Calculated properties

rearranged form of bare β-Si3N4(0001), after replacing 2.0 N per nm² by 3 F each, reaction N(surface) + 3 HF(g) → 3 F(surface) + NH3(g), 1.50 nm² cell / RPBE//r2SCAN+rVV10 (remark: not checked against measurements; a rebuilt layer, which a real surface needn't reach; its edge-sharing tetrahedra may be unusually reactive) / cumulative average reaction energy up to this coverage, starting from zero: -8.09 eV / mean reaction energy between 1.3 nm⁻² and this coverage: -8.85 eV
O-covered Cu(111) at a coverage of 1.5 O atoms/nm², starting from the clean surface, reaction H2O(g) → O(surface) + H2(g), 0.66 nm² cell / rev-vdW-DF2//r2SCAN+rVV10 (remark: r2SCAN+rVV10 missed its lab check) / cumulative average reaction energy up to this coverage, starting from zero: 0.78 eV
H-covered Mo(110) at a coverage of 4.8 H atoms/nm², starting from the clean surface, reaction 1/2 H2(g) → H(surface), 0.84 nm² cell / RPBE//r2SCAN+rVV10 (remark: r2SCAN+rVV10 missed its lab check) / cumulative average reaction energy up to this coverage, starting from zero: -0.59 eV / mean reaction energy between 3.6 nm⁻² and this coverage: -0.60 eV
O-covered Ru(10-10) at a coverage of 17.4 O atoms/nm², starting from the clean surface, reaction O(g) → O(surface), 0.92 nm² cell / r2SCAN+rVV10 (remark: this method missed its lab check; a rebuilt layer, which a real surface needn't reach; r2SCAN+rVV10's magnetism here may be an artefact) / cumulative average reaction energy up to this coverage, starting from zero: -4.98 eV
previously adsorbate-free (10-10) face of AlN loaded with 1.1 HBr per square nanometer, reaction HBr(g) → HBr(surface, split or whole), 0.93 nm² cell / rev-vdW-DF2//r2SCAN+rVV10 (remark: not checked against measurements) / cumulative average reaction energy up to this coverage, starting from zero: -3.24 eV
initially bare amorphous InGaZnO4, after replacing 0.9 O per nm² by 2 F each, reaction O(surface) + 2 HF(g) → 2 F(surface) + H2O(g), 1.16 nm² cell / HSE06//r2SCAN+rVV10 (remark: not checked against measurements; one patch of a glass that a learned potential made) / cumulative average reaction energy up to this coverage, starting from zero: -1.67 eV
initially bare Si0.5Ge0.5(100), with buckled dimers (p(2×2)), after adsorbing 1.6 Br per nm², reaction HBr(g) → Br(surface) + 1/2 H2(g), 1.23 nm² cell / r2SCAN+rVV10 (remark: this method missed its lab check on metals; one random arrangement of the alloy) / cumulative average reaction energy up to this coverage, starting from zero: -1.69 eV
F-covered RuAl(110) at a coverage of 12.0 F atoms/nm², starting from the clean surface, reaction F(g) → F(surface), 1.00 nm² cell / r2SCAN+rVV10 (remark: this method missed its lab check; a rebuilt layer, which a real surface needn't reach; r2SCAN+rVV10's magnetism here may be an artefact) / cumulative average reaction energy up to this coverage, starting from zero: -5.18 eV
hydroxylated monoclinic HfO2(-111), with 2.3 terminal OH and 2.3 bridging OH per nm², after adsorbing 0.8 HCl per nm², reaction HCl(g) → HCl(surface, split or whole), 1.31 nm² cell / r2SCAN+rVV10 (remark: not checked against measurements) / cumulative average reaction energy up to this coverage, starting from zero: -1.93 eV
initially bare Al(110), after adsorbing 8.9 H per nm², reaction 1/2 H2(g) → H(surface), 0.90 nm² cell / rev-vdW-DF2//r2SCAN+rVV10 (remark: r2SCAN+rVV10 missed its lab check; a rebuilt layer, which a real surface needn't reach) / cumulative average reaction energy up to this coverage, starting from zero: 0.01 eV / mean reaction energy between 6.7 nm⁻² and this coverage: 0.05 eV
F-covered NiAl(110) at a coverage of 4.3 F atoms/nm², starting from the clean surface, reaction F(g) → F(surface), 0.92 nm² cell / rev-vdW-DF2//r2SCAN+rVV10 (remark: r2SCAN+rVV10 missed its lab check; a rebuilt layer, which a real surface needn't reach) / cumulative average reaction energy up to this coverage, starting from zero: -5.12 eV
previously adsorbate-free (10-10) face of GaN loaded with 1.0 HCl per square nanometer, reaction HCl(g) → HCl(surface, split or whole), 0.99 nm² cell / (RPA+rSE)@PBEsol//r2SCAN+rVV10 (remark: not checked against measurements) / cumulative average reaction energy up to this coverage, starting from zero: -2.94 eV